Q: What does r2SCAN+rVV10 give for a surface Al atom (bonded to 5 O; 1.6 Å below the adsorbate-free surface's top heavy atom) beside reacted MoF6 (split into F4Mo (on Al and O) and 2 × F (on Al)) on clean α-Al$_2$O$_3$(0001) (at a coverage of 0.73/nm²) (remark: other products may be lower)?
A: The shortest Al-O bond distance is 1.75 Å and the largest bonded Al–O distance is 2.09 Å.